We ran r2SCAN on r2SCAN+rVV10 geometries on a surface Al atom (bonded to 3 N, and to Cl of the adsorbate; 1.7 Å below the adsorbate-free surface's top heavy atom) beside reacted SiMe3Cl (split into C3H9Si (on F) and Cl (on Al)) on AlN(0001) with 3/4 ML of F (1 ML = one per top-layer Al atom) (coverage 1.00 per nm²) (remark: the slab has an unscreened polarization field; other products may be lower) and found that its initial-state Bader charge of Al (no core hole) is 2.40 e and its atoms-in-molecules (AIM) charge on Al with the core vacancy present and its charge counted is 2.66 e.